Within vdW-DF2, GaEt3 adsorbed on bare NiAl(110) (coverage 1.08 per nm², reacted: split into GaC4H10 (on Al and Ni) and C2H5 (on Al and Ni), 1 Ga-C bond opened) (remark: the same calculation in r2SCAN+rVV10 missed its lab check; other products may be lower) is found to have a reactive adsorption energy E_ads vs. gas-phase adsorbate (more negative = stronger binding) of -0.88 eV.
CF3COOH on clean RuO2(110) (coverage 0.85 per nm², reacted: split into C2O2F3 (on Ru) and H (on O), 1 O-H bond opened) was studied in r2SCAN+rVV10 (remark: this method missed its lab check; the slab's magnetism is unchecked; the slab's magnetism is probably much exaggerated; other products may be lower), where its reactive adsorption energy E_ads vs. gas-phase adsorbate (more negative = stronger binding) equals -2.98 eV.
trifluoroacetylacetone (enol) adsorbed on β-Si3N4(0001) with 6.0 NH2 and 6.0 NH per nm² (coverage 0.67 per nm², reacted: split into C5H4O2F3 (unbound) and H (on N), 1 O-H bond opened) was studied in RPBE-D3//r2SCAN+rVV10 (remark: not checked against measurements; other products may be lower), where its reactive adsorption energy E_ads vs. gas-phase adsorbate (more negative = stronger binding) equals -0.97 eV.
Within vdW-DF2, Sn(NMe2)4 adsorbed on bare Rh(111) (coverage 1.01 per nm², reacted: split into SnC6H18N3 (on Rh) and C2H6N (on Rh), 1 Sn-N bond opened) (remark: the same calculation in r2SCAN+rVV10 missed its lab check; other products may be lower) is found to have a reactive adsorption energy E_ads vs. gas-phase adsorbate (more negative = stronger binding) of -3.24 eV.
Within RPBE-D3//r2SCAN+rVV10, HBr/hydroxylated bixbyite In2O3(111), bridging OH density 3.4 nm⁻² (coverage 0.56 per nm², reacted: split into Br (on In) and H (on O), 1 Br-H bond opened) (remark: not checked against measurements; other products may be lower) is found to have a reactive adsorption energy E_ads vs. gas-phase adsorbate (more negative = stronger binding) of -1.80 eV.
Within r2SCAN+rVV10, O3 adsorbed on a freestanding MoS2 monolayer with one S vacancy per 16 top-layer S sites (coverage 0.72 per nm², reacted: split into O (on Mo) and O2 (unbound), 1 O-O bond opened) (remark: not checked against measurements; other products may be lower) is found to have a reactive adsorption energy E_ads vs. gas-phase adsorbate (more negative = stronger binding) of -6.31 eV.
Within ωB97M-V//r2SCAN+rVV10, OH adsorbed on NH2/NH3-terminated GaN(0001), 3 NH2 and 1 NH3 per 4 top Ga atoms (coverage 0.95 per nm², reacted: OH2 (with H from the surface, unbound)) (remark: not checked against measurements; the slab has an unscreened polarization field; other products may be lower) is found to have a reactive adsorption energy E_ads vs. gas-phase adsorbate (more negative = stronger binding) of -0.95 eV.
AlMe2Cl on clean Ru(0001) (coverage 0.99 per nm², reacted: split into AlCH3 (on Ru), CH3 (on Ru) and Cl (on Ru), 1 Al-C and 1 Al-Cl bonds opened) was studied in vdW-DF2 (remark: the same calculation in r2SCAN+rVV10 missed its lab check; counts from the monomer, though the vapour can be largely dimers; other products may be lower), where its reactive adsorption energy E_ads vs. gas-phase adsorbate (more negative = stronger binding) equals -1.35 eV.
Within ωB97M-V//r2SCAN+rVV10, CF2/hydroxylated bixbyite Y2O3(111), bridging OH density 3.1 nm⁻² (coverage 0.52 per nm², reacted: split into CO (with O from the surface, on Y) and 2 × F (on Y), 2 C-F bonds opened) (remark: not checked against measurements; other products may be lower) is found to have a reactive adsorption energy E_ads vs. gas-phase adsorbate (more negative = stronger binding) of -5.36 eV.
Within r2SCAN+rVV10, SO2 adsorbed on the amorphous SiO2 surface carrying 4.1 OH per square nanometre (coverage 0.69 per nm², reacted: 1 of its O on 1 Si, its S on 1 O, inserted into a surface bond, and in the surface 1 Si-O bond opened) (remark: this method missed its lab check; one small patch, and a learned potential made the glass; the surface is metastable, as it has a lower form; other products may be lower) is found to have a reactive adsorption energy E_ads vs. gas-phase adsorbate (more negative = stronger binding) of -0.85 eV.
Within r2SCAN+rVV10, adsorption system of HCl on hydroxylated ZrO2(001) (monoclinic phase), 7.5 bridging OH nm^-2 (coverage 0.93 per nm², reacted: split into Cl (on Zr) and H (on O), 1 Cl-H bond opened) (remark: not checked against measurements; other products may be lower) is found to have a reactive adsorption energy E_ads vs. gas-phase adsorbate (more negative = stronger binding) of -1.54 eV.
W(CO)6 on clean RuAl(110) (coverage 1.00 per nm², reacted: split into WC4O4 (on Al and Ru) and 2 × CO (on Ru), 2 W-C bonds opened) was studied in rev-vdW-DF2 (remark: the same calculation in r2SCAN+rVV10 missed its lab check; other products may be lower), where its reactive adsorption energy E_ads vs. gas-phase adsorbate (more negative = stronger binding) equals -4.41 eV.
Within ωB97M-V//r2SCAN+rVV10, Cl2 adsorbed on Si(100)-(2×1) with one NH2 and one H per dimer, all NH2 on the same side of the row (coverage 0.85 per nm², reacted: split into Cl (on Si) and Cl (unbound), 1 Cl-Cl bond opened) (remark: not checked against measurements; other products may be lower) is found to have a reactive adsorption energy E_ads vs. gas-phase adsorbate (more negative = stronger binding) of -3.77 eV.
Within r2SCAN+rVV10, XeF2 on clean Cu2O(111) (coverage 0.81 per nm², reacted: split into Xe (on Cu) and 2 × F (on Cu), 2 Xe-F bonds opened) (remark: not checked against measurements; the gap nearly closes, so it's sensitive to the cell and method; distant slab atoms move, so it may depend on the cell's size; the surface is metastable, as it has a lower form) is found to have a reactive adsorption energy E_ads vs. gas-phase adsorbate (more negative = stronger binding) of -5.44 eV.
Within rev-vdW-DF2, BrF3 on clean Cu(111) (coverage 1.14 per nm², reacted: split into Br (on Cu) and 3 × F (on Cu), 3 Br-F bonds opened) (remark: the same calculation in r2SCAN+rVV10 missed its lab check) is found to have a reactive adsorption energy E_ads vs. gas-phase adsorbate (more negative = stronger binding) of -7.04 eV.
H2O adsorbed on bare amorphous HfO2 (coverage 0.84 per nm², reacted: split into OH (on Hf) and H (on O), 1 O-H bond opened) was studied in r2SCAN+rVV10 (remark: not checked against measurements; one small patch, and a learned potential made the glass; other products may be lower), where its reactive adsorption energy E_ads vs. gas-phase adsorbate (more negative = stronger binding) equals -1.89 eV.
Within r2SCAN+rVV10, clean NiSi(010) with adsorbed SF6, face indexed in Pnma with b the shortest axis (coverage 0.89 per nm², reacted: split into SF3 (on Ni) and 3 × F (on Si), 3 S-F bonds opened) (remark: not checked against measurements; the thin slab distorts; the surface is metastable, as it has a lower form; other products may be lower) is found to have a reactive adsorption energy E_ads vs. gas-phase adsorbate (more negative = stronger binding) of -7.09 eV.
SnCl4 adsorbed on bare α-Al2O3(0001) (coverage 0.73 per nm², reacted: split into SnCl3 (on Al and O) and Cl (on Al), 1 Sn-Cl bond opened) was studied in ωB97M-V//r2SCAN+rVV10 (remark: not checked against measurements; other products may be lower), where its reactive adsorption energy E_ads vs. gas-phase adsorbate (more negative = stronger binding) equals -4.00 eV.
Si2H6 on clean Ta(110) (coverage 0.81 per nm², reacted: split into Si2H2 (on Ta) and 4 × H (on Ta), 4 Si-H bonds opened) was studied in RPBE (remark: the same calculation in r2SCAN+rVV10 missed its lab check), where its reactive adsorption energy E_ads vs. gas-phase adsorbate (more negative = stronger binding) equals -5.69 eV.
Within rev-vdW-DF2//r2SCAN+rVV10, SiBr4 adsorbed on bare Ge(100), with buckled dimers (p(2×2)) (coverage 0.78 per nm², reacted: split into SiBr3 (on Ge) and Br (on Ge), 1 Br-Si bond opened) (remark: the same calculation in r2SCAN+rVV10 missed its lab check; other products may be lower) is found to have a reactive adsorption energy E_ads vs. gas-phase adsorbate (more negative = stronger binding) of -1.89 eV.
BuSH adsorbed on bare Co(0001) (coverage 1.19 per nm², reacted: split into C4H9S (on Co) and H (on Co), 1 S-H bond opened) was studied in rev-vdW-DF2 (remark: the same calculation in r2SCAN+rVV10 missed its lab check; other products may be lower), where its reactive adsorption energy E_ads vs. gas-phase adsorbate (more negative = stronger binding) equals -2.46 eV.
TiCl4 adsorbate on the clean (110) face of rutile-structured GeO2 (coverage 0.93 per nm², reacted: split into TiCl3 (on Ge and O) and Cl (on Ge), 1 Ti-Cl bond opened) was studied in HSE06-D3//r2SCAN+rVV10 (remark: not checked against measurements; depends on the slab's thickness; other products may be lower), where its reactive adsorption energy E_ads vs. gas-phase adsorbate (more negative = stronger binding) equals -2.23 eV.
N2H4/θ-TaN(0001), bare Ta termination (coverage 1.12 per nm², reacted: split into 2 × NH2 (on Ta), 1 N-N bond opened) was studied in r2SCAN+rVV10 (remark: this method missed its lab check; the surface is metastable, as it has a lower form; other products may be lower), where its reactive adsorption energy E_ads vs. gas-phase adsorbate (more negative = stronger binding) equals -6.16 eV.
Hf(NMe2)4 adsorbed on chlorinated rutile TiO2(110), with 2.6 terminal Cl and 2.6 bridging Cl per nm² (coverage 0.87 per nm², reacted: its Hf on 2 Cl and 1 O, rearranged, and in the adsorbate 1 Hf-N bond opened and 1 N-N bond formed) was studied in HSE06-D3//r2SCAN+rVV10 (remark: not checked against measurements; electrons probably enter the slab's conduction band, so it's sensitive to the cell and method; depends on the slab's thickness; other products may be lower), where its reactive adsorption energy E_ads vs. gas-phase adsorbate (more negative = stronger binding) equals -1.87 eV.
Within r2SCAN+rVV10, ethanethiol adsorbed on clean Mo(110) (coverage 0.89 per nm², reacted: split into C2H5S (on Mo) and H (on Mo), 1 S-H bond opened) (remark: this method missed its lab check; other products may be lower) is found to have a reactive adsorption energy E_ads vs. gas-phase adsorbate (more negative = stronger binding) of -3.67 eV.
Cl2 on Ir(111) precovered with 0.25 ML O in fcc sites, (2×2) cell (coverage 0.98 per nm², reacted: split into 2 × Cl (on Ir), 1 Cl-Cl bond opened) was studied in rev-vdW-DF2 (remark: not checked against measurements; other products may be lower), where its reactive adsorption energy E_ads vs. gas-phase adsorbate (more negative = stronger binding) equals -2.91 eV.
Within r2SCAN+rVV10, clean Si-Co-Si trilayer-terminated CoSi2(111) with adsorbed XeF2 (coverage 0.91 per nm², reacted: split into Xe (unbound) and 2 × F (on Si), 2 Xe-F bonds opened) (remark: not checked against measurements) is found to have a reactive adsorption energy E_ads vs. gas-phase adsorbate (more negative = stronger binding) of -6.95 eV.
HCl on clean TaC(100) (coverage 0.78 per nm², reacted: split into Cl (on Ta) and H (on Ta), 1 Cl-H bond opened) was studied in vdW-DF2 (remark: the same calculation in r2SCAN+rVV10 missed its lab check; other products may be lower), where its reactive adsorption energy E_ads vs. gas-phase adsorbate (more negative = stronger binding) equals -1.81 eV.
acetylacetone (enol) adsorbed on hydroxylated hexagonal La2O3(0001), with 10.0 OH per nm² (coverage 0.83 per nm², reacted: split into C5H7O2 (on La) and H (on O), 1 O-H bond opened) was studied in HSE06-D3//r2SCAN+rVV10 (remark: not checked against measurements; one of several forms of this termination; the surface is metastable, as it has a lower form; other products may be lower), where its reactive adsorption energy E_ads vs. gas-phase adsorbate (more negative = stronger binding) equals -1.71 eV.
Within rev-vdW-DF2//r2SCAN+rVV10, BCl3/fluorinated rutile-SnO2(110) (F_t 4.7 nm⁻², F_br 4.7 nm⁻²) (coverage 0.78 per nm², reacted: split into BFCl2 (with F from the surface, unbound) and Cl (on Sn), 1 B-Cl bond opened) (remark: not checked against measurements; depends on the slab's thickness; other products may be lower) is found to have a reactive adsorption energy E_ads vs. gas-phase adsorbate (more negative = stronger binding) of -1.10 eV.
1,2,4-triazole adsorbed on W(110), with half a layer of O in threefold hollows (2×1) (coverage 0.88 per nm², reacted: split into C2H2N3 (on W) and H (on W), 1 C-H bond opened) was studied in r2SCAN+rVV10 (remark: not checked against measurements; other products may be lower), where its reactive adsorption energy E_ads vs. gas-phase adsorbate (more negative = stronger binding) equals -2.20 eV.
ethanoic acid adsorbed on an uncovered titanium (0001) surface (coverage 0.84 per nm², reacted: split into C2H3O (on Ti) and OH (on Ti), 1 C-O bond opened) was studied in r2SCAN+rVV10 (remark: this method missed its lab check; the slab's magnetism is unchecked; the slab's magnetism is probably much exaggerated; other products may be lower), where its reactive adsorption energy E_ads vs. gas-phase adsorbate (more negative = stronger binding) equals -6.10 eV.